formula & symmetry & system & theory & remark & result & measured \\
\hline
RuCo$_{2}$Ni$_{2}$Si$_{10}$ & I4mm, tetragonal & at 8 GPa & PBEsol & - & volume 12.6 Å³ per atom & - \\
Al$_{2}$B$_{2}$N$_{2}$AsP & P$\bar{6}$m2, hexagonal & - & MACE-MPA-0+D3(BJ) (machine-learned potential) & doubtful: it relaxed to a cell whose proportions differ from the given one's by over 8%; without LO-TO splitting & top optical phonon 838 cm⁻¹ & - \\
Fe$_{5}$Co$_{4}$Mn & P4/mmm, tetragonal & - & LDA & - & energy of formation 0.05 eV per atom & - \\
WSSe & P$\bar{3}$m1, trigonal & - & r²SCAN+rVV10 & - & volume 19.3 Å³ per atom & - \\
GePdNi$_{2}$Si$_{4}$ & Pm, monoclinic & - & PET-OMat-S (machine-learned potential) & - & shear modulus (Hill average) 35.59 GPa; Young's modulus (Hill average) 97.66 GPa & - \\
hawleyite (CdS) & - & +0.75% (110) biaxial strain & GW (G₀W₀@PBE) & - & calculated smallest direct gap 1.871 eV & unstrained CdS (cubic, F-43m): band gap = 2.5 eV (direct) \\
CsCl-type CsBr & Pm-3m & - & AM05 & - & volume 40.7 Å³ per atom & - \\
SiGe$_{5}$N$_{8}$ & Pm, monoclinic & [001] axis strained by +1.5%, remaining dimensions unchanged & PBEsol & - & energy relative to the unstrained cell 2.478 meV/atom; uniaxial stress, positive in tension 4.643 GPa & - \\